DFT results

GaNiPr₂O₆ in P-1 was studied in r2SCAN, where its D_calc equals 7.35 g/cc.

ErAgF4 in P4/mmm was studied in r2SCAN, where its D_calc equals 7.00 g/cc and its energy relative to the most stable decomposition products equals 27 meV per atom.

Within r2SCAN+rVV10, BaLaTl2 in Fm-3m (remark: metallic, and in good metals electrons carry most of the heat) is found to have a Debye-averaged speed of sound of 1.52 km s⁻¹, a maximum sound velocity over all directions of 2.99 km s⁻¹, a minimum acoustic velocity v_min over all propagation directions of 0.96 km s⁻¹, a polycrystalline acoustic impedance of 22.6 MRayl and an amorphous limit of the lattice thermal conductivity at 300 K from the Cahill model of 0.29 W/(m·K).

Within a fit to the RPA's screening (on r2SCAN's bands), orthorhombic dicalcium silicide is found to have a range-separation parameter of 1.16 Å⁻¹.

Within r2SCAN+rVV10, Mn₂TiN in P4/nmm is found to have a D_calc of 6.20 g/cc, an energy relative to the most stable decomposition products of 49 meV per atom, a cohesive energy per atom of 5.12 eV atom⁻¹ and a N(EF) of 0.53 per eV per atom.

Ba2Ca5LaRu in Cmcm was studied in r2SCAN, where its D_calc equals 3.11 g/cc, its energy relative to the most stable decomposition products equals 12 meV per atom, its cohesive energy per atom equals 2.80 eV atom⁻¹ and its N(EF) equals 1.01 per eV per atom.

cadmium hexafluorozirconate (CdZrF₆) in R-3 was studied in r2SCAN+U, of the electrons alone, where its n equals 1.459 and its birefringence Δn equals 0.009.

YLa₃Se₆ in R-3c was studied in HSE06, where its calculated Eg equals 2.01 eV.

eta-Ti3N2 in R-3m was studied in r2SCAN, where its magnetic moment per atom equals 0.00 Bohr magnetons per atom.

Within r2SCAN, Na₄Cu₃MnO₁₂ in P1 is found to have an atomic volume of 14.5 Å³/atom.

Within r2SCAN+rVV10, TaRbO₂F₂ in P4/mmm is found to have an atomic volume of 16.2 Å³/atom.

Ba₄P₂Te in I-42d was studied in r2SCAN+rVV10, where its E_f equals -1.53 eV atom⁻¹.

Within r2SCAN+rVV10, VScBa₂O₆ in Fm-3m is found to have a calculated Eg of 1.68 eV.

Within the RPA on formation and cohesion (on PBEsol's orbitals), PtYAs in P6₃/mmc is found to have a formation energy in the random phase approximation of -1.32 eV atom⁻¹.

NbTl₃Se₄ in I-43m (element: Tl) was studied in r2SCAN, harmonic, where its min ω_opt(Γ) (r2SCAN, < 0 if imaginary) equals 28 cm⁻¹, its ω_max(Γ) (r2SCAN, no LO-TO splitting) equals 312 cm⁻¹, its minimum r2SCAN phonon frequency at cell-doubling zone-boundary points (negative if imaginary) equals 5 cm⁻¹, its phonon ω_min (r2SCAN, negative if imaginary, else 0) equals 0 cm⁻¹, its maximum phonon frequency (r2SCAN) equals 320 cm⁻¹ and its phonon DOS centroid (r2SCAN) equals 99 cm⁻¹.

Within HSE06, zirconium(III) iodide (ZrI₃) in R32 is found to have a calculated smallest direct gap of 1.40 eV.

When BeB2 (phase not stated) is measured, the formation enthalpy is -15.5 kcal/mol (298 K). Within PBE, beryllium diboride (BeB₂) in Cmcm is found to have an E_f of -0.10 eV atom⁻¹.

potassium tellurate(IV) (K₂TeO₃) in P-3 was studied in HSE06, where its calculated Eg equals 4.74 eV.

Within r2SCAN+rVV10, BiAgTeBr₂ in Cmcm is found to have an atomic volume of 29.2 Å³/atom.

Within r2SCAN, SiN2H2 in I-42d is found to have a modulus of rigidity (G) of 36 GPa and a tensile modulus of 86 GPa.

AuAsTe in P2₁2₁2₁ (compare: mixture) was studied in PBEsol against the same mixture, where its formation energy with respect to competing phases (PBEsol) equals 34 meV per atom.

Within HSE06, Ba₂RbF₅ in C2/c is found to have a calculated Eg of 7.21 eV.

CrNi₄Cl₁₀ in C2/m was studied in r2SCAN+U+rVV10, where its current spin polarization along the optimal direction equals 0.0 %, its maximum altermagnetic spin splitting equals 0.00 eV and its mean altermagnetic band splitting equals 0.000 eV.

Mn3IrH in R-3m was studied in r2SCAN, where its E_f equals -0.25 eV atom⁻¹.